r²SCAN run on GaAlN2 (space group R3m), neutral Ga-on-Al antisite, 28-atom cell finished: average nearest-neighbor outward relaxation at the defect site = 0.051 Å, maximum host-atom displacement Δr_max = 0.051 Å
GGA-PBEsol run on Fe6Co3PdNi2 (space group Cmmm), neutral Ni on the Fe site (next to 4 Co, 4 Fe and 4 Ni), supercell of 24 atoms finished: average nearest-neighbor outward relaxation at the defect site = -0.015 Å, maximum host-atom displacement Δr_max = 0.028 Å
r²SCAN run on Ta5Ge3 (space group Fmmm), neutral Ta monovacancy (11-fold site), supercell of 32 atoms finished: average nearest-neighbor outward relaxation at the defect site = -0.051 Å, maximum host-atom displacement Δr_max = 0.299 Å
GGA-PBE run on HfZrC2 (space group P4/mmm), neutral C monovacancy (next to 4 Hf and 2 Zr), supercell of 32 atoms finished: average nearest-neighbor outward relaxation at the defect site = 0.082 Å, maximum host-atom displacement Δr_max = 0.089 Å